First-principles data

According to a learned potential, on a structure that the potential relaxed and DFT didn't, potassium iridium boride (KIr2B2) (space group I4/mmm, No. 139) has an equilibrium volume V0 from ML force field relaxation only (no DFT relaxation) of 17.78 Å³ per atom, a ΔEf with both energy and relaxation from an ML potential instead of DFT of -0.173 eV/atom and a machine-learned force field energy above the hull of competing phases (MLFF-optimised geometry, not optimised by DFT) of -20 meV/atom.
At the HSE06 level, Ga2Cd3Te2O12 (space group I4_1/acd, No. 142) shows a theoretical minimum direct band gap of 2.92 eV.
According to r2SCAN, erbium zinc silicide (Er3Zn4Si4) (space group C2/m, No. 12) has a volume per atom of 18.5 Å³ per atom.
At the r2SCAN level, HgAg2SiSe2S2 (space group C2, No. 5) shows an enthalpy of formation of -0.37 eV/atom.
According to r2SCAN+rVV10, Be4PoTe3 (230) (space group Pmn2_1, No. 31) has a surface energy of 0.51 J/m².
At the a learned potential, on a structure that the potential relaxed and DFT didn't level, Li31GdPO8Cl15 (space group P4mm) shows an equilibrium volume V0 from ML force field relaxation only (no DFT relaxation) of 13.51 Å³ per atom, a ΔEf with both energy and relaxation from an ML potential instead of DFT of -2.035 eV/atom and a machine-learned force field energy above the hull of competing phases (MLFF-optimised geometry, not optimised by DFT) of 68 meV/atom.
According to HSE06, Ba8NiTa16O87P16 (space group R3, No. 146) has a theoretical band gap of 2.08 eV.
According to r2SCAN+rVV10, BaSrBi6 (space group Cm) has an enthalpy of formation of -0.54 eV/atom.
According to r2SCAN, GdSiSe3 (space group P2_1/c, No. 14) has a mass per unit volume of 5.66 g/cc, a ΔE vs. competing phases of 0 meV/atom and a cohesive energy per atom of 4.56 eV/atom.
At the r2SCAN level, the (101) surface of LaAsS (space group Pnma) shows a surface energy of 0.61 J/m².
At the r2SCAN level, a (01-12)-oriented surface of Zr2WOs3 intermetallic (space group R-3m, No. 166) shows a surface energy of 2.78 J/m².
According to r2SCAN+rVV10, ZnGeP2 (space group P-4m2) has a theoretical band gap of 0.44 eV. In experiments on ZnGeP2 (I-42d), the band gap is 2.2 eV.
According to r2SCAN+rVV10, Cs3Sc8Zr4O8N8 (space group P321) has an enthalpy of formation of -2.66 eV/atom.
At the r2SCAN level, BeAl2O4 (beryllium aluminate) (space group Fd-3m, No. 227) shows a ΔE vs. competing phases of 50 meV/atom.
According to r2SCAN+rVV10, a neutral missing cadmium atom in cadmium aluminum tin arsenide (CdAl2SnAs4) (space group I-4, No. 82) (Cd-rich) has an energy of formation of 2.85 eV.
At the r2SCAN+rVV10 level, a (01-13)-oriented surface of platinum titanium sulfide (PtTiS4) (space group P3m1, No. 156) shows a surface energy of 0.80 J/m².
According to r2SCAN, Sc3Mo8N16 (space group P2/m) has an enthalpy of formation of -0.87 eV/atom.
At the r2SCAN level, a neutral missing zirconium atom in Zr3TeO8 (space group Pca2_1, No. 29) (Zr-rich) shows an energy of formation of 11.42 eV.
According to r2SCAN+rVV10, Si16O31 (space group C2, No. 5) has a mass per unit volume of 2.29 g/cc, a ΔE vs. competing phases of 54 meV/atom and a cohesive energy per atom of 6.49 eV/atom.
According to HSE06, Sn3GaMnAg7Te4Se8 (space group P1, No. 1) has a theoretical band gap of 0.98 eV.
According to HSE06, potassium molybdenum oxide (K3MoO5) (space group P4/nmm, No. 129) has a maximum local magnetic moment of 0.91 Bohr magnetons, a spontaneous magnetization of 0.00 T and an E(lowest non-FM order) − E(FM) of -2 meV per magnetic atom.
At the r2SCAN level, manganese cobalt boride (MnCo3B4) (space group Pm, No. 6) shows a volume per atom of 7.8 Å³ per atom.
According to the study of a defect (r2SCAN, against HSE06's band edges, with one trapped carrier's self-interaction removed), lithium incorporated on the magnesium sublattice in Mg3P2 (magnesium phosphide) (space group P4_2/nmc, No. 137) has an E_f(defect) at EF = (EV + EC)/2 for the most favorable chemical potentials of 0.88 eV.
According to HSE06, InMg4AsTe4 (space group Cmc2_1, No. 36) has a theoretical minimum direct band gap of 2.56 eV, a mass per unit volume of 4.05 g/cc and a ΔE vs. competing phases of 32 meV/atom.
At the r2SCAN level, Co2O3 (cobalt(III) oxide) (space group Fddd, No. 70) shows an enthalpy of formation of -1.21 eV/atom.
According to r2SCAN, potassium molybdenum oxide (KMo2O4) (space group P-1, No. 2) has a mass per unit volume of 5.18 g/cc and a cohesive energy per atom of 5.43 eV/atom.
According to r2SCAN, a (103)-oriented surface of ScPd2 intermetallic (space group I4/mmm, No. 139) has a WF of 4.08 eV.
At the r2SCAN level, Al3O4F (space group Cmcm, No. 63) shows a volume per atom of 10.1 Å³ per atom.
At the the study of a defect in DD-RSH-CAM (with r2SCAN+rVV10's lattice and size correction) level, the hydrogen interstitial in lithium zinc indium telluride (LiZn2InTe4) (space group I-42m, No. 121) shows a DD-RSH-CAM donor transition level below the conduction band minimum of 1.26 eV, a DD-RSH-CAM acceptor transition level of the defect relative to the valence band maximum of 1.44 eV, a min(ET − EV, EC − ET) for the deepest defect level in DD-RSH-CAM of 1.26 eV and a formation energy of interstitial H⁺ with the Fermi level at the valence band maximum (DD-RSH-CAM, H2 gas reference) of 0.75 eV.
According to r2SCAN, a (10-12)-oriented surface of magnesium iridium boride (MgIrB) (space group P6_222, No. 180) has a surface energy of 1.81 J/m².
According to r2SCAN, Sn3SiO5 (space group Cc, No. 9) has an enthalpy of formation of -1.83 eV/atom.
At the optB86b-vdW level, ScIn4O6HCl4 (space group P2_1/m, No. 11) shows a volume per atom of 17.6 Å³ per atom.